Q: What does r²SCAN give for La2Ir2AsPO2 (P4mm)?
A: The interband contribution to ε2 at 0.5 eV is 0.27, the interband contribution to ε2 at 0.75 eV is 3.4, the interband contribution to ε2 at 1 eV is 4.1, the interband contribution to ε2 at 1.25 eV is 6.0, the interband contribution to ε2 at 1.5 eV is 6.6 and the interband contribution to ε2 at 2 eV is 4.7.

Task: estimate the r²SCAN result for InIr4La (F-43m).
Answer: interband contribution to ε2 at 3 eV 15 and interband contribution to ε2 at 5 eV 10

Task: estimate the r²SCAN result for Cr2MnRu (P4mm).
Answer: interband contribution to ε2 at 3 eV 27 and interband contribution to ε2 at 5 eV 11

Q: What does r²SCAN give for Ni7InAs2 (I4/mmm)?
A: The interband contribution to ε2 at 3 eV is 9.6 and the interband contribution to ε2 at 5 eV is 5.7.

Q: What does r²SCAN give for Mg3NiRh2Zn3 (P-62m)?
A: The interband contribution to ε2 at 0.5 eV is 88, the interband contribution to ε2 at 0.75 eV is 48, the interband contribution to ε2 at 1 eV is 34, the interband contribution to ε2 at 1.25 eV is 25, the interband contribution to ε2 at 1.5 eV is 22 and the interband contribution to ε2 at 2 eV is 15.

Task: estimate the r²SCAN result for RuSe3Y4 (Cmmm).
Answer: interband contribution to ε2 at 0.5 eV 17, interband contribution to ε2 at 0.75 eV 8.5, interband contribution to ε2 at 1 eV 3.8, interband contribution to ε2 at 1.25 eV 2.7, interband contribution to ε2 at 1.5 eV 4.2 and interband contribution to ε2 at 2 eV 6.4

Task: estimate the r²SCAN result for La2Pt4CuGa3 (P-4m2).
Answer: interband contribution to ε2 at 0.5 eV 84, interband contribution to ε2 at 0.75 eV 54, interband contribution to ε2 at 1 eV 35, interband contribution to ε2 at 1.25 eV 28, interband contribution to ε2 at 1.5 eV 22 and interband contribution to ε2 at 2 eV 15

Task: estimate the r²SCAN result for FeNiRh2 (I-4m2).
Answer: interband contribution to ε2 at 0.5 eV 70, interband contribution to ε2 at 0.75 eV 66, interband contribution to ε2 at 1 eV 61, interband contribution to ε2 at 1.25 eV 51, interband contribution to ε2 at 1.5 eV 53 and interband contribution to ε2 at 2 eV 39

Q: What does r²SCAN give for AsCHf3 (Cmcm)?
A: The interband contribution to ε2 at 3 eV is 12 and the interband contribution to ε2 at 5 eV is 9.1.

Task: estimate the r²SCAN result for MgPt2Sc2 (P4/mbm).
Answer: interband contribution to ε2 at 0.5 eV 85, interband contribution to ε2 at 0.75 eV 49, interband contribution to ε2 at 1 eV 38, interband contribution to ε2 at 1.25 eV 26, interband contribution to ε2 at 1.5 eV 19 and interband contribution to ε2 at 2 eV 12

Q: What does r²SCAN give for NbNi6Al (P4/mmm)?
A: The interband contribution to ε2 at 0.5 eV is 7.4, the interband contribution to ε2 at 0.75 eV is 33, the interband contribution to ε2 at 1 eV is 73, the interband contribution to ε2 at 1.25 eV is 58, the interband contribution to ε2 at 1.5 eV is 50 and the interband contribution to ε2 at 2 eV is 34.

Task: estimate the r²SCAN result for S2SiY3 (P-3m1).
Answer: interband contribution to ε2 at 0.5 eV 6.9, interband contribution to ε2 at 0.75 eV 10, interband contribution to ε2 at 1 eV 9.2, interband contribution to ε2 at 1.25 eV 7.7, interband contribution to ε2 at 1.5 eV 7.8 and interband contribution to ε2 at 2 eV 9.1

Task: estimate the r²SCAN result for Ag4Mg3 (I4/mmm).
Answer: interband contribution to ε2 at 3 eV 6.7 and interband contribution to ε2 at 5 eV 2.5

Task: estimate the r²SCAN result for AgIrSc2 (Fm-3m).
Answer: interband contribution to ε2 at 0.5 eV 43, interband contribution to ε2 at 0.75 eV 42, interband contribution to ε2 at 1 eV 34, interband contribution to ε2 at 1.25 eV 20, interband contribution to ε2 at 1.5 eV 11 and interband contribution to ε2 at 2 eV 12

Q: What does r2SCAN+rVV10 give for Bi4Pd4Sr3 (Immm)?
A: The interband contribution to ε2 at 0.5 eV is 43, the interband contribution to ε2 at 0.75 eV is 28, the interband contribution to ε2 at 1 eV is 19, the interband contribution to ε2 at 1.25 eV is 13, the interband contribution to ε2 at 1.5 eV is 13 and the interband contribution to ε2 at 2 eV is 8.4.

Task: estimate the r²SCAN result for Cu3Mg (Pm-3m).
Answer: interband contribution to ε2 at 3 eV 10 and interband contribution to ε2 at 5 eV 4.7